| Formula | System | Functional | Remark | Result |
|---|---|---|---|---|
| m-hafnium oxide | O_i–W_Hf center, charge +1, spin 1/2, about C1 symmetry, nucleus: O with 3 Hf at 2.05 to 2.11 Å, 4.35 Å from the atom with the most spin | r²SCAN on HSE06 geometries | this charge is never the stable one; in a test radical the isotropic part was over 25% off the all-electron value | isotropic part of the ¹⁷O hyperfine tensor -6.60 MHz; axial component of the ¹⁷O hyperfine tensor, (A∥ − A_iso)/2 -3.64 MHz |
| theta-alumina | H_i–V_O center, charge 0, spin 1/2, on the O site with 3 Al at a mean 1.79 Å, about Cs symmetry, nucleus: O with 4 Al at 1.80 to 1.99 Å, 1.8 Å from the atom with the most spin, mean of 2 alike | PBEsol on HSE06 geometries | this charge is never the stable one | isotropic part of the ¹⁷O hyperfine tensor -46.5 MHz; axial component of the ¹⁷O hyperfine tensor, (A∥ − A_iso)/2 -5.14 MHz; nuclear quadrupole coupling constant of ¹⁷O -0.76 MHz; net unpaired spin inside the atomic Voronoi polyhedron 0.041 electrons |